Calculated properties

compound  case  functional  remark  net W atom uptake per ALD cycle at 100 °C [atoms/nm²]  net W atom uptake per ALD cycle at 200 °C [atoms/nm²]  net W atom uptake per ALD cycle at 300 °C [atoms/nm²]  net W atom uptake per ALD cycle at 400 °C [atoms/nm²]
thermal ALD of W on W(110) from W(CH3)6, then (CH3)3CNH2  doses: 10 Pa for 2 s then 100 Pa for 10 s, with 5 s purges  a mean-field microkinetic model on r2SCAN+rVV10//rev-vdW-DF2 (worse than guessing on published processes)  this model missed its lab check; the model has no sink for the precursor's carbon, so any that stays limits growth; saturation is unsure, as dense layers rebuild the surface; no growth of W, with solid C favoured; that may be false, as this functional puts deposition too far uphill  0.00  0.00  0.00  0.00